1. AuMn in Pm-3m, No. 221, with the lattice vectors of NiMn: PBE DOS within ~0.2 eV of EF 0.943 states/eV per atom, ⟨vF⟩ 3.868 10⁵ m/s, spin polarization near EF -57.43 %, max. atomic spin moment ms 3.044 Bohr magnetons; vs observed: unstrained AuMn (phase not stated): ordered moment 4.6 μB (for Mn, neutron diffraction)